When a Pca2_1 HfO2 (001) slab in vacuum (6 cation layers) (polar c axis, 2 HCl adsorbed on each surface per 26 Å² cell, surfaces labeled by the as-cut polarization) is calculated with one-shot HSE06 on r2SCAN+rVV10 orbitals and geometries (remark: not checked against measurements; the film left that phase as it relaxed, and what it became depends on the search; rough, as the bare film leaves this phase), the adsorption energy per HCl relative to the bare film (negative if favorable) is -1.165 eV.